DFT-r2SCAN run on beta-WB [Cmcm] finished: E_f = -0.36 eV/atom [lab value: WB (tetragonal, I41/amd): formation enthalpy = -71.1 kJ/mol (298 K)]
LAK run on AgC2SbTi4 [P-6m2, hexagonal] (remark: doubtful: it includes the strain energy of another functional's geometry) finished: E_f = -0.54 eV/atom
PET-OMAD-S (machine-learned potential) run on TiSi [P4/mmm] finished: E_f = -0.05 eV/atom [lab value: TiSi (Pnma): formation enthalpy = -39.2 kcal/mol, or -0.85 eV/atom (298 K)]
DFT-PBEsol run on BeMg3S4 [P-43m] finished: E_f = -1.28 eV/atom
WC run on Li2LuSe4Y [P2/m, monoclinic] finished: E_f = -1.71 eV/atom
DFT-r2SCAN run on Sr2GaSi [Amm2] finished: E_f = -0.54 eV/atom
DFT (LDA) run on Mo4S7Se [Cm, monoclinic] (remark: doubtful: it includes the strain energy of another functional's geometry) finished: E_f = -1.04 eV/atom
WC run on Sr2OTe [P4/nmm] (remark: doubtful: it includes the strain energy of another functional's geometry) finished: E_f = -2.27 eV/atom
DFT-PBEsol run on Ca2AgIn [Fm-3m] finished: E_f = -0.38 eV/atom
r2SCAN+rVV10+SOC run on Hf2S2SeTe [P3m1, trigonal] finished: E_f = -1.54 eV/atom
MACE-MPA-0 (machine-learned potential) run on B4NP3 [P3m1, trigonal] finished: E_f = -0.25 eV/atom
SCAN+rVV10 run on Ag7Cu [Fmmm, orthorhombic] (remark: doubtful: it includes the strain energy of another functional's geometry) finished: E_f = 0.05 eV/atom